We ran r2SCAN on cubic Ba8ZnB6N12 (110) in #227 (remark: may be polar) and found that its surface energy is 0.87 J/m². When trigonal CeGeAsO6 (2-1-11) in #149 is calculated with r2SCAN, the surface energy is 1.06 J/m². We ran r2SCAN on tetragonal Sr2SnGeO6 (211) in #87 and found that its surface energy is 1.28 J/m². We ran r2SCAN on tetragonal Sr3Ir8PbGe6Si2 (001) in #99 and found that its surface energy is 0.32 J/m². We ran r2SCAN on the (011) surface of KAgGaAlO4 in Pc (remark: may be polar) and found that its surface energy is 1.02 J/m². We ran r2SCAN on the (011) surface of LiMnPd14S16 in Cm and found that its surface energy is 0.90 J/m². When hexagonal CdScHf2N2 (10-11) in #194 is calculated with LDA, the surface energy is 1.97 J/m². We ran r2SCAN on hexagonal Al3TaN4 (10-11) in #194 (remark: may be polar) and found that its surface energy is 2.54 J/m².